At the r²SCAN molecular dynamics level, the recoil ejection of SiF from the surface of Cl-passivated Si(100)-2×1 (one Cl on every dimer atom) after Cl-to-F exchange at an areal density of 5.1 nm⁻² (single 8.482 eV recoil event, entire SiF fragment knocked perpendicularly away from the surface, initially held by 3 Si–Si bonds with its Si atom 1.93 Å lower than the highest atom, lateral cell area 1.18 nm², 0 K) shows a change in SiF height from 0 to 103.2 fs of 3.55 angstrom, a change in SiF height from 0 to 126.07 fs of 4.00 angstrom and a change in SiF height from 0 to 155.49 fs of 4.52 angstrom.